Simulation summary

crystal  system  functional  remark  result
a-InGaZnO₄ surface at a coverage of 6.9 OH/nm²  band of the rock of CH3 bonded to C (mixed with the C-C stretch of CH3 bonded to C; the lower in wavenumber of 2 such; one mode per cell) at the reacting site before the step O-SiH2(NEt2)* + H2O → O-SiH2(OH)* + HNEt2 (earlier: SiH2(NEt2)2 binds at O-H and loses NEt2 as HNEt2), A_cell = 1.2 nm²  GGA-PBEsol  not checked against measurements; one small patch, and a learned potential made the glass  IR band intensity per simulation cell (electric field along the surface normal) 0.5 km/mol
TiN(100) (bare)  band of the antisymmetric deformation of CH3 bonded to Si (6 modes per cell) at the reacting site after the step SiMe3Cl → SiMe3* + Cl*, A_cell = 1.2 nm²  rev-vdW-DF2  not checked against measurements; the product may have lower forms  IR band intensity per simulation cell (electric field along the surface normal) 3.7 km/mol
β-Si₃N₄(0001) covered with NH₂ (6.0 nm⁻²) and NH (6.0 nm⁻²)  band of the bend of NH bonded to Hf and Si (one mode per cell) at the reacting site after the step N-Hf(NH2)(NEtMe)2* + NH3 → N-Hf(NH2)2(NEtMe)* + HNEtMe (earlier: Hf(NEtMe)4 binds at N-H and loses NEtMe as HNEtMe, then NH3 replaces the grafted group's NEtMe with NH2, releasing HNEtMe), A_cell = 1.5 nm²  GGA-PBEsol  not checked against measurements; the product may have lower forms; rough, from few k-points  infrared band strength per cell, summed over the two in-plane axes 200 km/mol
(101)-oriented alpha-cristobalite SiO₂ with 4.9 Q3 Si-OH surface sites per nm²  band of the rock of CH3 bonded to C (mixed with the N-C stretch of CH2 bonded to C and N; C-C stretch of CH3 bonded to C; the 2nd highest in wavenumber of 3 such; one mode per cell) at the reacting site after the step O-H* + Hf(NEtMe)4 → O-Hf(NEtMe)3* + HNEtMe, A_cell = 1.6 nm²  r²SCAN+rVV10  not checked against measurements; the product may have lower forms  IR band intensity per simulation cell (electric field along the surface normal) 2.4 km/mol
Si(111) surface with all other sites capped by H  band of the Si-H stretch of SiH bonded to three Si (2 modes per cell) beside the reacting site before the step SiH2Cl2(g) → SiHCl2* + H* (at two neighbouring top atoms (bare Si and bare Si)), A_cell = 1.2 nm²  rev-vdW-DF2  not checked against measurements  IR band intensity per simulation cell (electric field along the surface normal) 27 km/mol
Ru(0001), with a quarter layer of O in hcp hollows (2×2)  band of the symmetric Ti-O stretch of O bonded to three Ru and Ti (mixed with the Ru-O stretch of O bonded to three Ru and Ti; one mode per cell) at the reacting site after the step TiCl4 → TiCl3* + Cl*, A_cell = 1.0 nm²  rev-vdW-DF2  not checked against measurements; the product may have lower forms  IR band intensity per simulation cell (electric field along the surface normal) 59 km/mol
hydroxylated monoclinic ZrO₂(001) slab carrying 7.5 bridging OH groups per square nanometer  band of the O-H stretch of OH bonded to two Zr (one mode per cell) at the reacting site after the step O-H* + HfCl4 → O-HfCl3* + HCl, A_cell = 1.1 nm²  r²SCAN+rVV10  not checked against measurements; the product may have lower forms  IR band intensity per simulation cell (electric field along the surface normal) 24 km/mol
α-Al₂O₃(0001) (hydroxylated, bridging OH: 15.3 nm⁻²)  band of the bend of OH bonded to two Al (mixed with the rock of CH3 bonded to Si; the 3rd highest in wavenumber of 3 such; 3 modes per cell) at the reacting site before the step O-SiMe3* + AlMe3 → O-AlMe2* + SiMe4 (earlier: SiMe3(NMe2) binds at O-H and loses NMe2 as HNMe2), A_cell = 1.4 nm²  GGA-PBEsol  not checked against measurements; rough, from few k-points  infrared band strength per cell, summed over the two in-plane axes 500 km/mol
amorphous HfO2 with 6.7 OH per nm²  band of the torsion of OH bonded to Hf (one mode per cell) at the reacting site before the step O-H* + HfCl4 → O-HfCl3* + HCl, 1.2 nm² cell  r²SCAN+rVV10  not checked against measurements; one small patch, and a learned potential made the glass  IR band intensity per simulation cell (electric field along the surface normal) 29 km/mol
(NH₂ + H)/AlN(101̄0) at full coverage (one NH₂ atop each surface Al, one H atop each surface N)  band of the rock of NH2 bonded to Hf (the lower in wavenumber of 2 such; 2 modes per cell) at the reacting site before the step N-H* + N-Hf(NH2)3* → (N)2Hf(NH2)2* + NH3 (earlier: HfCl4 binds at N-H and loses Cl as HCl, then NH3 replaces the grafted group's Cl with NH2, releasing HCl (three times)), A_cell = 0.9 nm²  GGA-PBEsol  not checked against measurements; another conformer than in r2SCAN+rVV10; less sure, as it couples to atoms that were held; rough, from few k-points  infrared band strength per cell, summed over the two in-plane axes 610 km/mol
pristine Ir(111)  band of the rock of CH3 bonded to N (mixed with the antisymmetric deformation of CH3 bonded to N; the highest in wavenumber of 4 such; 3 modes per cell) at the reacting site after the step Hf(NMe2)4 → Hf(NMe2)3* + NMe2*, A_cell = 1.0 nm²  GGA-PBEsol  not checked against measurements; the product may have lower forms  IR band intensity per simulation cell (electric field along the surface normal) 9.0 km/mol
H-terminated diamond(111) (one H per surface C atom)  band of the antisymmetric C-H stretch of CH3 bonded to N (the higher in wavenumber of 2 such; 3 modes per cell) at the reacting site after the step C-H* + Hf(NMe2)4 → C-Hf(NMe2)3* + HNMe2, A_cell = 0.9 nm²  GGA-PBEsol  not checked against measurements; the product may have lower forms  IR band intensity per simulation cell (electric field along the surface normal) 7.1 km/mol
Ge(100)-(2×1), with one SH and one H on each dimer, and every SH on the same side of the row  band of the rock of CH3 bonded to Si (mixed with the antisymmetric Si-C stretch of CH3 bonded to Si; the 3rd highest in wavenumber of 3 such; 3 modes per cell) at the reacting site after the step S-H* + SiMe3(NMe2) → S-SiMe3* + HNMe2, 1.3 nm² cell  r²SCAN+rVV10  not checked against measurements; the product may have lower forms  IR band intensity per simulation cell (electric field along the surface normal) 0.4 km/mol
(NH₂ + H)/GaN(101̄0) at full coverage (one NH₂ atop each surface Ga, one H atop each surface N)  band of the N-H stretch of weakly hydrogen-bonded NH bonded to three Ga (one mode per cell) at the reacting site after the step N-H* + SiMe3(NMe2) → N-SiMe3* + HNMe2, A_cell = 1.0 nm²  rev-vdW-DF2  not checked against measurements; the product may have lower forms  IR band intensity per simulation cell (electric field along the surface normal) 4.5 km/mol